DFT results

r²SCAN predicts that a single O adatom per surface supercell on Al-terminated θ-phase CuAl2(001) (144 Å² surface cell) (remark: not checked against measurements) has a share of surface-reflected electrons that conserve k∥ of 0.87 and an interband reflection probability of electrons of 0.20. r²SCAN gives fcc Rh(111) with one surface Rh vacancy per cell (100 Å² surface cell) (remark: not checked against measurements) a share of surface-reflected electrons that conserve k∥ of 0.63 and an interband reflection probability of electrons of 0.37. r²SCAN gives NiSi (010) face, MnP-type, carrying 7.9 deposited carbon atoms per square nanometre, put down at random and annealed (mean of 2 samples, 114 Å² surface cell) (remark: not checked against measurements) a share of surface-reflected electrons that conserve k∥ of 0.48 and an interband reflection probability of electrons of 0.49. r²SCAN gives CsCl-structured OsAl(110) with 1 F adatom/cell (102 Å² surface cell) (remark: not checked against measurements; the bare face reconstructs in this cell) a share of surface-reflected electrons that conserve k∥ of 0.45 and an interband reflection probability of electrons of 0.43. r²SCAN gives tungsten (100) surface (bcc) with one chemisorbed or physisorbed titanium atom per cell (161 Å² surface cell) (remark: not checked against measurements; the bare face reconstructs in this cell) a share of surface-reflected electrons that conserve k∥ of 0.68 and an interband reflection probability of electrons of 0.33. r²SCAN predicts that fcc Cu(111) capped with a thin melt-quenched SiC layer (layer of 43 atoms per nm², mean of 2 samples, 89 Å² surface cell) (remark: not checked against measurements; a learned potential made the layer) has a share of surface-reflected electrons that conserve k∥ of 0.12 and an interband reflection probability of electrons of 0.00. r²SCAN gives molybdenum (211) surface (bcc) with one chemisorbed or physisorbed ruthenium atom per cell (146 Å² surface cell) (remark: not checked against measurements) a share of surface-reflected electrons that conserve k∥ of 0.69 and an interband reflection probability of electrons of 0.28. r²SCAN gives CsCl-type IrAl(110) roughened by a compact island of about half a monolayer of its own atoms (101 Å² surface cell) (remark: not checked against measurements; a wider cell would probably scatter more) a share of surface-reflected electrons that conserve k∥ of 0.76 and an interband reflection probability of electrons of 0.15. r²SCAN predicts that RuAl (110) face, CsCl-type, carrying 8.0 deposited hydrogen atoms per square nanometre, put down at random and annealed (mean of 2 samples, 101 Å² surface cell) (remark: not checked against measurements) has a share of surface-reflected electrons that conserve k∥ of 0.82 and an interband reflection probability of electrons of 0.32. r²SCAN predicts that O/Ru(10-10) (hcp Ru) at 16.3 O atoms/nm² after random deposition and annealing (mean of 2 samples, cut with its top layer 0.78 Å above the next, 92 Å² surface cell) (remark: not checked against measurements) has a share of surface-reflected electrons that conserve k∥ of 0.36 and an interband reflection probability of electrons of 0.56. r²SCAN predicts that Al-terminated L12 Al3Sc(100) under a thin melt-quenched SiO2 layer (layer of 38 atoms per nm², mean of 2 samples, 134 Å² surface cell) (remark: not checked against measurements; a learned potential made the layer) has a share of surface-reflected electrons that conserve k∥ of 0.39 and an interband reflection probability of electrons of 0.34. r²SCAN gives Ni/NiAl(100) (CsCl type, Al termination, 1 adatom/cell) (131 Å² surface cell) (remark: not checked against measurements) a share of surface-reflected electrons that conserve k∥ of 0.74 and an interband reflection probability of electrons of 0.03. r²SCAN gives L12 Al3Zr(111) roughened by a half-monolayer strip of its own atoms between two straight steps (steps about 15.0 Å apart, 174 Å² surface cell) (remark: not checked against measurements) a share of surface-reflected electrons that conserve k∥ of 0.51 and an interband reflection probability of electrons of 0.23. r²SCAN predicts that Al-terminated L12 Al3Sc(100) under a thin melt-quenched TiN layer (layer of 43 atoms per nm², mean of 2 samples, 134 Å² surface cell) (remark: not checked against measurements; a learned potential made the layer; so thin a layer can crystallize, which makes the result depend on the cell) has a share of surface-reflected electrons that conserve k∥ of 0.29 and an interband reflection probability of electrons of 0.36. r²SCAN predicts that fcc Ir(110) after random deposition of 8.0 O atoms per nm² and a subsequent anneal (mean of 2 samples, 125 Å² surface cell) (remark: not checked against measurements) has a share of surface-reflected electrons that conserve k∥ of 0.57 and an interband reflection probability of electrons of 0.35. r²SCAN predicts that fcc Cu(111) roughened by 0.25 monolayer of its own atoms on random lattice sites (mean of 2 samples, 89 Å² surface cell) (remark: not checked against measurements) has a share of surface-reflected electrons that conserve k∥ of 0.51 and an interband reflection probability of electrons of 0.00. r²SCAN gives MnP-type PdSi(010) under a thin melt-quenched TiN layer (layer of 44 atoms per nm², mean of 2 samples, 137 Å² surface cell) (remark: not checked against measurements; a learned potential made the layer; so thin a layer can crystallize, which makes the result depend on the cell; a lower electronic state was found but not used) a share of surface-reflected electrons that conserve k∥ of 0.38 and an interband reflection probability of electrons of 0.61. r²SCAN predicts that single H atom adsorbed on the fcc Al(111) surface in each periodic cell (111 Å² surface cell) (remark: not checked against measurements) has a share of surface-reflected electrons that conserve k∥ of 0.91 and an interband reflection probability of electrons of 0.04. r²SCAN gives C54 TiSi2(001) with 3.8 Cl atoms per nm², deposited at random and annealed (mean of 2 samples, 157 Å² surface cell, with a the shortest axis and c the longest) (remark: not checked against measurements; the bare face reconstructs in this cell; the samples are probably one ordered structure) a share of surface-reflected electrons that conserve k∥ of 0.75 and an interband reflection probability of electrons of 0.31. r²SCAN gives I4/mmm Pt2Si(112) roughened by 0.5 monolayer of its own atoms on random lattice sites (mean of 2 samples, 137 Å² surface cell) (remark: not checked against measurements) a share of surface-reflected electrons that conserve k∥ of 0.41 and an interband reflection probability of electrons of 0.37. r²SCAN predicts that L10 TiAl(111) under a thin melt-quenched TiN layer (layer of 43 atoms per nm², mean of 2 samples, 111 Å² surface cell) (remark: not checked against measurements; a learned potential made the layer; so thin a layer can crystallize, which makes the result depend on the cell; a lower electronic state was found but not used) has a share of surface-reflected electrons that conserve k∥ of 0.36 and an interband reflection probability of electrons of 0.08. r²SCAN gives CsCl-structured ScAl(110) with 1 Cl adatom/cell (128 Å² surface cell) (remark: not checked against measurements; the bare face reconstructs in this cell) a share of surface-reflected electrons that conserve k∥ of 0.87 and an interband reflection probability of electrons of 0.04. r²SCAN gives C1-structure NiSi2(111) with Si termination and one Ta adatom per simulation cell (cut with its top layer 0.78 Å above the next (Ni) layer, 151 Å² surface cell) (remark: not checked against measurements) a share of surface-reflected electrons that conserve k∥ of 0.77 and an interband reflection probability of electrons of 0.31. r²SCAN predicts that fcc Ir(100) capped with a thin melt-quenched Si3N4 layer (layer of 47 atoms per nm², mean of 2 samples, 118 Å² surface cell) (remark: not checked against measurements; a learned potential made the layer) has a share of surface-reflected electrons that conserve k∥ of 0.24 and an interband reflection probability of electrons of 0.48.